{"formula": "C17H13N3O2S", "sg": "P-1", "xc": "r2SCAN+rVV10", "number of 2p electrons per carbon atom in filled states": 2.7, "occupied C 2p band centre relative to the VBM [eV]": -4.77, "number of 1s electrons per hydrogen atom in filled states": 0.7, "occupied H 1s band centre relative to the VBM [eV]": -5.70, "number of 2p electrons per oxygen atom in filled states": 4.7, "occupied O 2p band centre relative to the VBM [eV]": -3.28}
{"formula": "CsNa2CuCl4", "sg": "Cmcm", "xc": "r2SCAN+rVV10", "formation energy from the elements [eV per atom]": -1.8}